Calculated properties

r2SCAN+U run on monoclinic CoNbO4 (C2/m) finished: shear modulus = 82 GPa, Young's modulus = 215 GPa
r2SCAN with the gap of HSE06, with independent particles run on Bi2GeTe4 (R-3m) finished: film's extinction coefficient k at 193 nm = 1.21, film's refractive index n at 193 nm = 1.13